DFT results

compound; symmetry; method; result
La4RuSn; C2/c; DFT-r2SCAN; N(EF) with SOC 0.77 per eV per atom
K4Ce3ScS8; R-3m; r²SCAN+rVV10 shifted to the HSE06 gap; "ordinary refractive index at 589 nm 2.15; c-axis refractive index at 589 nm 2.01"
C13H16Ru; P-1; r²SCAN+rVV10; bulk modulus B 13 GPa
AgMo3O6(PO4)2; P21/m; r²SCAN+U shifted to the HSE06 gap; "theoretical energy difference ΔE (absorption onset minus band gap) 0.28 eV; photon energy at which the direct absorption coefficient reaches 10 μm⁻¹ 2.39 eV; absorption coefficient at 589 nm from direct transitions 0.00 per μm; ideal PCE at 0.5 μm absorber thickness (direct transitions only) 11.0 %"